First-principles data

Compound; System; Theory; Remark; Log10 of the rate constant of the reaction from the adsorbed state in s⁻¹ (250 °C)
methyl-terminated amorphous SiO2 with residual OH (2.8 Si-CH3 and 1.4 OH per nm²), a model of SiOCH; "reaction O-[C3H9Si]* + Ru(dmpd)2 → O-Ru(dmpd)* + [C3H9Si]dmpd (Ru(dmpd)2 = bis(2,4-dimethylpentadienyl)ruthenium) at a full inhibitor layer of (dimethylamino)trimethylsilane (bound by SiMe3(NMe2) + H* → SiC3H9* + C2H7N; 0.7 per nm²), A = 1.45 nm², P = 10 Pa"; transition-state theory on ωB97M-V//r2SCAN+rVV10; "not checked against measurements; from a constrained structure, not a true saddle; one patch of a glass that a learned potential made; the slab may have a lower form; with estimated vibrations"; -14.1